Compound & Space group & Theory & Remark & Net moment [μB/atom] \\
\hline
NaGa$_2$As$_2$ & R$\bar{3}$m, No. 166 & r2SCAN & - & 0.0 \\
Mg$_4$VO$_5$ & I4/m, No. 87 & r2SCAN+U & - & 0.0 \\
KNa$_5$V$_2$O$_2$S$_6$ & P2$_1$/m, No. 11 & HSE06 & - & 0.0 \\
NbWC$_2$ & Pmm2, No. 25 & r2SCAN & the magnetic order is undecided & 0.1 \\